Simulation summary

SevenNet-l3i5 (machine-learned potential) gives Co₂NiTi [P4/mmm] (remark: doubtful: it relaxed to a cell whose proportions differ from the given one's by over 8%; without LO-TO splitting) an ω_max(Γ) of 286 cm^-1.
PBEsol predicts that GaAuSTe [Cc] (remark: without LO-TO splitting) has an ω_max(Γ) of 367 cm^-1.
PBEsol gives Pt₃Co [I4/mmm] (remark: without LO-TO splitting) an ω_max(Γ) of 204 cm^-1.
HSEsol predicts that ZnNiCoTi [F4̄3m] (remark: without LO-TO splitting) has an ω_max(Γ) of 276 cm^-1.